Simulation summary

1. La2Mg3Cd5 (Amm2): PET-MAD-S 1.6 (machine-learned potential) (remark: doubtful: the cell and its end members may not have kept one structure) E_mix (ref. LaCd₄ and LaMg₄, both I4/mmm) -42.05 meV atom⁻¹